compound, symmetry, system, theory, remark, result
diamond (C), -, "substitutional Mo dopant, spin-polarized, total moment 0 μB at charge state +2 and 1 μB at charge state +1", r²SCAN, a lower electronic state was found; one charge would lose its carrier to a band; such values missed their lab check, "relaxation energy in charge state +2, from the equilibrium geometry of charge state +1 0.97 eV; S (q = +2, from the q = +1 geometry) 24; 1D effective phonon energy ħΩ, charge +2, +2/+1 CCD 41 meV; relaxation energy in charge state +1, from the equilibrium geometry of charge state +2 0.65 eV; S (q = +1, from the q = +2 geometry) 24; 1D effective phonon energy ħΩ, charge +1, +2/+1 CCD 28 meV"
a free-standing (112) film of 8 cation layers cut from tetragonal (P42/nmc) ZrO2, -, "indexed on a 3.6 × 3.6 × 5.2 Å cell, with 1 × (3 O replaced by 2 N) on each face per 37 Å² cell", one-shot HSE06 on r2SCAN+rVV10 orbitals and geometries, not checked against measurements, energy of the parent bulk crystal relative to the bulk monoclinic (P21/c) phase 96.6 meV per cation
the gas-phase reaction Ti(NEtMe)(OMe)3 → TiH(OMe)3 + MeN=CHMe, -, -, r2SCAN-D4//PBE0-D3(BJ), not checked against measurements, reaction enthalpy ΔH_r at T = 298 K 174.4 kJ mol⁻¹
monoclinic HfO2, P21/c, "Si on Hf's site next to interstitial H, charge 0, spin 1/2, about C1 symmetry, nucleus: O with 1 Si at 1.64 Å and 2 Hf at 2.11 to 2.21 Å, 1.64 Å from the atom with the most spin", HSE06, this charge is never the stable one, local p-channel spin population (PAW-sphere projection) 0.036 electrons
the gas-phase reaction Rh(C5Me5)(chd) + NH3 → Rh(NH2)(chd) + C5Me5H, -, "chd: 1,3-cyclohexadiene", ωB97M(2)//PBE0-D3(BJ), not checked against measurements, reaction enthalpy ΔH_r at T = 298 K 234.0 kJ mol⁻¹
"unpassivated, adsorbate-free Si(001) surface, 2×1", -, "reaction Si3H8(g) → SiH(SiH3)2* + H* (dissociative adsorption; SiH(SiH3)2 goes to the Ge atom and H to the Si atom) at neighbouring atoms of two dimers in one row (bare Si and bare Ge), surface cell area 2.36 nm²", transition-state theory on r2SCAN+rVV10, "this method missed its lab check on barriers; a state with two lone dangling bonds may have a lower, spin-polarized form", log10 of the rate coefficient in s⁻¹ for crossing the barrier out of the adsorbed state at 800 °C 10.4; log10 of the rate coefficient in s⁻¹ for crossing the barrier out of the adsorbed state at 1000 °C 10.7
dissociation of adsorbed SiBr₃I into SiBr₂I* and Br* on Si-terminated Mo₃Si(110), -, -, optB88-vdW//rev-vdW-DF2, the same calculation in rev-vdW-DF2 missed its lab check; DFT didn't follow the whole path, activation barrier relative to the adsorbed reactant 0.02 eV; saddle-point energy with respect to the gaseous reactant -0.93 eV
MoF₆/Mo(111) adsorption system, -, -, RPBE//rev-vdW-DF2, the same calculation in rev-vdW-DF2 missed its lab check, "adsorbate binding energy (negative = attractive) -2.60 eV; E_f [reference phases: Mo(s), HF(g), H₂(g)] -3.74 eV"
isolated system of one neutral boron atom and one neutral molybdenum atom, -, "zero of energy at infinitely separated atoms, lowest electronic state obtained", scalar-relativistic CCSD(T), not checked against measurements, interaction energy at a separation of 0.9 Å 57.18 eV; interaction energy at a separation of 1 Å 33.41 eV; interaction energy at a separation of 1.1 Å 19.25 eV; interaction energy at a separation of 1.2 Å 10.64 eV; interaction energy at a separation of 1.3 Å 5.021 eV; interaction energy at a separation of 1.4 Å 1.641 eV
B at the coincidence interface of Ir(111) with β-Si3N4(0001), -, "most stable site, one solute atom per 1.60 nm², matched at 25:3 surface cells, rotated by 30°, Si3N4 strained by 3.2% and 3.2%", r²SCAN, "an idealized interface, with no sites tried inside the Si3N4", smallest B-N spacing around the B solute 1.34 Å; net Bader charge of the B solute 1.26 e; Voronoi volume of the B solute 11.8 Å³
"SiO₂(101) (α-cristobalite, single SiOH: 4.9 nm⁻²)", -, "Cl atom (in Cl2HHfS; bonded to Hf; one of 2 alike) of the adsorbed product of the step O-HfCl3* + H2S → O-HfCl2(SH)* + HCl (earlier: HfCl4 binds at O-H and loses Cl as HCl), adsorbed at a surface density of 0.61 × 10¹⁴ per cm²", r2SCAN ΔSCF on r2SCAN+rVV10 geometries, "its lab check passed, but had no case like this; the product may have lower forms", "Cl 2p3/2 core-level binding energy (CLBE, from the surface's pre-adsorption vacuum level, aligned to one measured peak) 204.62 eV"
gaseous Cu(NH2)(acac), -, name: (acetylacetonato)(amido)copper, ωB97M-V//ωB97X-D3(BJ), -, energy change on structural relaxation of the anion after vertical electron attachment -0.66 eV
interstitially incorporated Ru in amorphous Zn₂SiO₄, -, "charge: 0, configurational average over supercells", DD-PBE0 on r2SCAN geometries, "not checked against measurements; a learned potential made the glass; charge or spin leaves the guest in some cells; an electronic state is unsure; may be too low, as a lower state was found", ΔE‡ for 10 Å migration from the lowest-energy site 2.98 eV
bare W(110) surface, -, "Cl atom (bonded to 3 W of the surface) of reacted ClF3 (split into Cl (on W) and 3 × F (on W)), adsorbed at a surface density of 0.88 × 10¹⁴ per cm²", PBEsol ΔSCF on r2SCAN+rVV10 geometries, not checked against measurements; other products may be lower, XPS chemical shift of Cl 2p3/2 vs. Cl bonded to 3 F in ClF₃(g) (adsorbate-free surface work function added) -7.97 eV
gas-phase reaction Hf(OMe)4 + HF → HfF(OMe)3 + MeOH, -, -, ωB97M(2)//PBE0-D3(BJ), not checked against measurements; the reactants first form a complex; the barrier from the reactants' complex may be much higher, "one-step enthalpic barrier at 298 K, measured from the isolated reactants -40.4 kJ mol⁻¹"
gaseous PCl2(OSiMe3), -, name: dichloro(trimethylsiloxy)phosphine, r2SCAN-D4//ωB97X-D3(BJ), not checked against measurements, VIE 9.35 eV; ionization energy (adiabatic) 8.56 eV; adiabatic electron affinity EA_ad 1.08 eV; anion VDE 3.06 eV